DFT results

| Compound | Symmetry | Case | Theory | Remark | Result |
|---|---|---|---|---|---|
| RuAl | Pm3̄m | Ti randomly substituted for Al, c = 6.1/100 per lattice site, or 12% relative to Al sites only, static ions, directional average | PBEsol + Kubo-Greenwood | - | residual resistivity 18.9 μΩ cm; residual resistivity per defect concentration 3.1 μΩ cm per % of sites |
| Ni₂Si | Pnma | freestanding [100]-oriented nanowire, 0.47 nm in diameter,, 8 atoms per unit cell, composition Ni₅Si₃, T = 300 K, transport along the wire axis | r2SCAN meta-GGA | not checked against measurements; magnetic here, unlike the bulk, perhaps spuriously; functionals differ widely on its moments | ballistic conductance (Fermi level shifted by -0.2 eV) 2.29 G₀; ballistic conductance (Fermi level shifted by -0.1 eV) 1.44 G₀; ballistic conductance (Fermi level shifted by +0.1 eV) 1.81 G₀; ballistic conductance (Fermi level shifted by +0.2 eV) 2.21 G₀ |
| Si(100)-(2×1) with every dimer capped by one OH and one H, the OH groups aligned on one side of the row | - | N atom (in a molecule with no bond to the surface; bonded to 2 C) of intact adsorbed 1,2,4-triazole, areal coverage of 0.85 per square nanometer | PBEsol ΔSCF on r2SCAN+rVV10 geometries | the surface is metastable, as it has a lower form | core-level N 1s binding energy (from the vacuum level of the adsorbate-free surface, calibrated to one measured line) 403.82 eV |
| an intermediate of the gas-phase abstraction NiCl2 + GeH3 → NiCl + GeH3Cl | - | doublet, with both the old and the new bonds | r2SCAN-D4//ωB97X-D3(BJ) | not checked against measurements | enthalpy at 298 K relative to the separated reactants -128.5 kJ/mol |
| first transition state in the aqueous oxidation of the Si-Si bond of Si(OH)F-Si on an edge of a ten-atom cage cut from silicon and capped with H, as on a (100) face (a cluster model of silicon) by H2O2 with HCl | - | 3 further explicit waters, etchant at 1 mol/L, its parts already together, multistep oxidation; at this point: Si-O forms and 2 H transfers | B3LYP-D4/C-PCM | - | Si-Si distance (bond to the leaving group) 2.364 Å; magnitude of the imaginary frequency 419 cm-1; Si-O distance (forming bond) 1.938 Å; angle between the forming bond and the bond to the leaving group 88 degrees |
| diamond (C) | - | N_C–Si_C pair, charge 0, spin 1/2, about Cs symmetry, nucleus: C with 4 C at 1.53 to 1.54 Å, 3.72 Å from the atom with the most spin, mean of 2 alike | PBEsol on HSE06 geometries | - | isotropic ¹³C hyperfine coupling a 14.5 MHz; axial ¹³C hyperfine coupling b (A∥ = a + 2b) 1.18 MHz; net spin on the atom (in its Voronoi cell) 0.011 electrons |
| AlF3 adsorbed on Rh(100) | - | - | rev-vdW-DF2 | - | zero-point energy change on adsorption 0.01 eV; net Bader charge on the adsorbate -0.07 e; work function change on adsorption (one adsorbate per 1.16 nm²) 0.72 eV; highest harmonic wavenumber of the adsorbate 819 cm-1 |
| amorphous oxide with a metal composition of In:Ga:Zn = 3:2:1 | - | In atom (bonded to 5 O and 1 H; to 6 O without the defect; 1.96 Å from the defect) at an O vacancy holding one H (charge +1; as H on metal; the missing O was bonded to 1 In, 2 Ga and 1 Zn; nearest metals Ga at 1.8 Å, In at 2.0 Å, Ga at 2.6 Å, Zn at 3.1 Å and Ga at 3.2 Å) | HSE06 on r2SCAN geometries | such values missed their lab check, which had only other elements; a learned potential made the glass | quadrupole coupling C_Q of ¹¹⁵In 208 MHz |
| a 6-atom Pd cluster on monolayer MoSe2 | - | unreacted with the surface | rev-vdW-DF2 | the same calculation in r2SCAN+rVV10 missed its lab check | energy of the heaped or upright form less the flat-lying form -0.04 eV |
| InGaZnO4 | P2/m | Os on Ga's site, Ga and Zn ordered in rows, charge 0, spin 3/2, about Cs symmetry, nucleus: O with 1 Ga at 1.84 Å, 1 Os at 1.96 Å and 1 Zn at 2.03 Å, 1.96 Å from the atom with the most spin, mean of 2 alike | DD-PBE0 on HSE06 geometries | - | isotropic ¹⁷O hyperfine coupling a -13.0 MHz; axial ¹⁷O hyperfine coupling b (A∥ = a + 2b) 3.41 MHz; quadrupole coupling eQVzz/h of ¹⁷O 4.62 MHz; net spin on the atom (in its Voronoi cell) 0.178 electrons |
| arsenic at the coincidence-lattice interface between the (111) face of Cu and the (0001) face of Ru | - | area per solute 0.72 nm², surface cell ratio 13:12, relative rotation 16.1°, residual Ru strain -2.7% / -2.7% | DFT (PBEsol) | not checked against measurements; an idealized interface, with no sites tried inside the Ru | segregation energy from a substitutional site in bulk Cu (negative if bound) (most stable site) -0.43 eV |
| aqueous cleavage of the Si-O bond of Si(OH)F2-OH by HF2⁻ with NH4⁺ | - | 3 additional explicit water molecules, 1 M preassociated etchant, associative pathway | r2SCAN-D4/SMD//B3LYP-D4 | this method missed its lab check; in ωB97M-V/SMD it lies below a neighboring minimum, so is no barrier from that side | Gibbs energy of the second transition state relative to the separated reactants (H transfer, 25 °C) -6.5 kJ/mol |
| zinc-blende GaAs | F-43m | Sn on Ga's site next to interstitial H, charge +1, spin 1/2, about C3v symmetry, nucleus: Sn with 4 As at 2.60 to 2.95 Å, part of the defect and with the most spin | DD-PBE0 on HSE06 geometries | this charge is never the stable one; the isotropic part lacks core polarization | isotropic ¹¹⁹Sn hyperfine coupling a -3633 MHz; axial ¹¹⁹Sn hyperfine coupling b (A∥ = a + 2b) -256 MHz |
| HfO₂ | Pca2₁ | polar orthorhombic, axes b < c < a, uniaxial tension along [001], other stresses relaxed | r2SCAN meta-GGA | - | strain energy (at 1% tensile strain) 1.2 meV/atom; strain energy (at 2.5% tensile strain) 7.7 meV/atom; strain energy (at 5% tensile strain) 30.5 meV/atom; strain energy (at 7.5% tensile strain) 66.2 meV/atom; strain energy (at 8.8% tensile strain) 87.6 meV/atom; strain energy (at 9.1% tensile strain) 93.9 meV/atom |
| β-Ga₂O₃ | - | Li_Ga–Sn_Ga pair, lowest formation energy configuration for each q | DD-r2SCAN | not checked against measurements | relaxation volume (charge -1, Fermi level at the valence band top) 8.2 Å³; relaxation volume (charge -1, Fermi level at the conduction band bottom) 1.0 Å³; slope of the formation energy with tensile biaxial strain in the (001) plane (charge -1, Fermi level at the valence band top) -135 meV/%; slope of the formation energy with tensile strain under uniaxial stress along [100] (charge -1, Fermi level at the valence band top) -30 meV/% |
| adsorbed Bi monomer at a type-B step (triangular microfacet) on Hf(0001) | - | - | transition-state theory on PBEsol | the same calculation in r2SCAN+rVV10 missed its lab check on barriers; the prefactor is assumed, and may be tenfold off | rate per path of descending the step by exchange (25 °C) 7.4e+08 s⁻¹; rate per path of descending the step by exchange (100 °C) 3.2e+09 s⁻¹; rate per path of descending the step by exchange (250 °C) 1.7e+10 s⁻¹; rate per path of descending the step by exchange (400 °C) 4.2e+10 s⁻¹ |
| amorphous SiO₂ surface model (OH coverage = 4.1 nm⁻²) | - | band of the bend of OH bonded to Si (mixed with the twist of CH2 bonded to C and N; the highest in wavenumber of 3 such; one mode per cell) at the reacting site after the step O-H* + SiMe3(NC4H8) → O-SiMe2(NC4H8)* + CH4, A_cell = 1.5 nm² | rev-vdW-DF2 | such values missed their lab check in r2SCAN+rVV10; one small patch, and a learned potential made the glass; the product may have lower forms | harmonic wavenumber 1273 cm-1 |
| tetragonal SrTiO₃(001) with TiO₂ termination, initially bare, after exchange of 0.8 O/nm², each for 2 Br | - | A = 1.21 nm² per surface cell | r2SCAN+rVV10 | - | highest occupied level of the slab's upper half (relative to vacuum) -6.69 eV; lowest unoccupied level of the slab's upper half (relative to vacuum) -4.69 eV |
| the reaction CH3CH(CH3)OH* → CH3CH(CH3)O* + H* on Mo(110) precovered with 2.3 (EtCp) per nm² | - | 1.75 nm² cell | rev-vdW-DF2 | - | O-H distance in the transition state (breaking bond) 1.19 Å; magnitude of the transition state's imaginary frequency (rigid slab) 1111 cm-1; net Bader charge on the adsorbate in the transition state -0.37 e; zero-point correction to the forward barrier -0.19 eV |
| S at the (11-23)[1-100] symmetric tilt grain boundary in hcp Ru | - | substituting for Ru, 1.21 solute atoms per nm² | r2SCAN + Landauer transport | this method missed its lab check on pure metals' clean boundaries; may not be converged | specific resistance added to the clean boundary's 0.028 fΩ m²; specific resistance 0.678 fΩ m²; mean electron reflection probability 54.1 %; Landauer conductance per area 0.7991 ×10¹⁵ S/m² |
| surface-hydroxylated m-ZrO₂(1̄11) (4.5 OH_br/nm²) | - | Cl atom (bonded to Al) of intact adsorbed AlCl3, areal coverage of 0.75 per square nanometer | HSE06 ΔSCF on r2SCAN+rVV10 geometries | not checked against measurements; a bond of the surface opens | core-level Cl 2p3/2 binding-energy shift (relative to Cl bonded to Al in gaseous AlCl3) -3.77 eV |
| pristine W(110) | - | C atom (in C11H10Co2O5; bonded to O and Co, and to 3 W of the surface; one of 3 alike) of the adsorbed product of the step CCTBA → CO* + C11H10Co2O5* (CCTBA dissociates at its Co-C bond), areal coverage of 0.88 per square nanometer | r2SCAN+rVV10 | the product may have lower forms | bond length C-O 1.27 Å; bond length C-Co 1.86 Å; shortest bond length C-W (to the surface) 2.20 Å; longest bond length C-W (to the surface) 2.47 Å; height above the adsorbate-free surface's top heavy atom 1.7 Å |
| amorphous oxide with a metal composition of In:Ga:Zn = 1:1:4 | - | Zn atom (bonded to 4 O; to 5 O without the defect; 2.79 Å from the defect) at an O vacancy (charge 0; the missing O was bonded to 2 Ga and 2 Zn; nearest metals Ga at 1.5 Å, Ga at 1.6 Å, Zn at 2.5 Å, Zn at 2.8 Å and Zn at 3.3 Å) | r2SCAN meta-GGA | such values missed their lab check; a learned potential made the glass; includes a lasting rearrangement of the glass | quadrupole coupling C_Q of ⁶⁷Zn 22.1 MHz; field-gradient asymmetry η 0.67 |
| ScF₃(100) surface at a six-coordinate site | - | ligand transfer F* + AlCl(CH3)2 → Cl* + AlF(CH3)2, which hands Cl to a top Sc atom (originally bonded to 6 F), A = 1.62 nm² per surface cell | rev-vdW-DF2//r2SCAN+rVV10 | r2SCAN+rVV10 missed its lab check on barriers; a higher saddle may lie on the way; a lower path may exist | activation barrier (from the adsorbed state) 0.58 eV; transition-state energy (relative to the separated reactants) -1.35 eV; reverse barrier (from the adsorbed products) 0.92 eV; overall barrier (largest rise from any state to a later one, desorption included) 2.16 eV |
| amorphous Al₃V (a-Al₃V) | - | melt-quenched, aligned starting moments | r2SCAN on PBEsol geometries | this functional tends to overestimate metals' moments; a learned potential made the glass | density of states at the Fermi level 0.47 states/(eV atom); energy above the I4/mmm crystal 0.273 eV/atom |
| amorphous SiO_x network with stoichiometry x = 1.75 (represented by Si₄₀O₇₀) | - | reaction Si-Si + H2 → Si-H + H-Si of one molecule with one Si-Si bond, mean of representative bonds, n = 2 | PBE0-D3(BJ) on r2SCAN+rVV10 geometries | the same calculation in r2SCAN+rVV10 missed its lab check on reaction energies; the glass is a bond-switching model; many such bonds gave no path | reaction energy (from the free gas and the empty glass, negative if favourable) 0.26 eV |
| rutile GeO₂ | - | N_O, spin magnetic moments of 0 and 1 μB in charge states +3 and +2, respectively | r2SCAN meta-GGA | it has rearranged away from the named sites; one charge is never the lowest (negative U); the same atoms are lower as another defect; one vibration describes it poorly; one charge would lose its carrier to a band; such values missed their lab check | effective phonon energy (charge +3, along the +3/+2 configuration coordinate) 46 meV; effective phonon energy (charge +2, along the +3/+2 configuration coordinate) 41 meV |
| dissociation of TiF₄* into TiF₃* and F* on the Si-terminated C54 TiSi₂(111) surface precovered with 10.3 Cl atoms/nm² | - | lateral cell area: 1.36 nm² | r2SCAN+rVV10//rev-vdW-DF2 | the same calculation in rev-vdW-DF2 missed its lab check on clean surfaces' barriers; the surface itself rearranges; counts from the reactant's rearranged layer; the top may be too high, as its layer is in a higher form than the reactant's; may include a further rebuilding of the surface; a lower path, on which other bonds change too, may exist; only an estimate, as no saddle converged | energy of the transition state relative to the gas-phase reactant 2.09 eV; energy of the transition state less that on the clean surface, both relative to the gas 2.21 eV |
| Ni₂Al₃ | P3̄m1 | Arᵢ, Ar partial pressure 1 bar, compound phases not considered | PBEsol on rescaled r2SCAN geometries | not checked against measurements | log10 of the solubility in Ar atoms per host atom (100 °C) -90.9; log10 of the solubility in Ar atoms per host atom (400 °C) -53.3; log10 of the solubility in Ar atoms per host atom (800 °C) -35.9 |
| Ag-for-Ti substitution at one site 2.2 Å below the TiN(100) surface | - | - | BEEF-vdW on rescaled rev-vdW-DF2 geometries | the same calculation in rev-vdW-DF2 missed its lab check on pure metals; run without spin, though it may be magnetic | substitution energy (Ag taken from solid Ag, Ti returned to solid Ti) 6.30 eV; segregation energy (from the like site 4.2 Å deep, negative if this site is favored) -0.36 eV |
| rhombohedral LaAlO3 | R-3c | In migration by the interstitial mechanism, path: the lowest for long-range travel within one plane, charge +1 | DFT (PBEsol) | depends on the cell's size; not checked against measurements | migration barrier 0.97 eV |
| ZrC | Fm3̄m | vacancy-mediated Os diffusion, substituting for Zr, as a complex with a vacant Zr site | PBEsol on r2SCAN geometries | the same calculation in r2SCAN missed its lab check; a lower path may be missing | activation energy of diffusion at a fixed vacancy concentration 3.22 eV |